First-principles data

formula & system & theory & magnetic moment within the SiCl's atomic spheres (at 9.31 fs) [μB] & magnetic moment within the SiCl's atomic spheres (at 19.17 fs) [μB] & magnetic moment within the SiCl's atomic spheres (at 31.51 fs) [μB] & magnetic moment within the SiCl's atomic spheres (at 43.43 fs) [μB] & magnetic moment within the SiCl's atomic spheres (at 61 fs) [μB] & magnetic moment within the SiCl's atomic spheres (at 83 fs) [μB] \\
\hline
H/Si(110) (initially one H atop each surface Si) with 0.8 × 10¹⁴ cm⁻² of added HCl & recoil ejection of SiCl from the surface, 1.25 nm² cell, 0 K, one simulation of a 10.49 eV kick along the outward normal to the whole SiCl unit, which is anchored by 3 Si-Si bonds and whose Si sits 2.59 Å below the top atom & r2SCAN molecular dynamics & 0.00 & 0.00 & 0.00 & 0.00 & 0.00 & 0.00 \\